Formula & System & Method & Remark & Bond length N-H [Å] & Bond length N-Si [Å] & Bond length N-Mg (to the adsorbate) [Å] \\
\hline
β-Si3N4(0001) slab terminated by 6.0 NH2 and 6.0 NH per square nanometer of surface & surface N atom (bonded to 2 H and Si, and to Mg of the adsorbate; level with the adsorbate-free surface's top heavy atom; one of 2 alike) beside the adsorbed product of the step N-H* + MgCp2 → N-Mg(C5H5)* + CpH, areal coverage of 0.67 per square nanometer & r2SCAN+rVV10 & the product may have lower forms & 1.02 & 1.77 & 2.22 \\